{"compound": "In₃PAsSb", "space_group": "Pm", "system": "neutral vacant As site (site 2 of 2), 24 atoms per supercell, pure elements as reference", "method": "hybrid DFT (HSE06)", "remark": "doubtful: it includes the strain energy of another functional's geometry", "defect formation energy [eV]": 2.7}
{"compound": "strontium platinum aluminum silicide Sr₂Pt₄AlSi₃", "space_group": "P4̄m2", "system": "neutral vacant Pt site (site 3 of 3), 30 atoms per supercell, pure elements as reference", "method": "PET-OMat-S (machine-learned potential)", "defect formation energy [eV]": 2.6}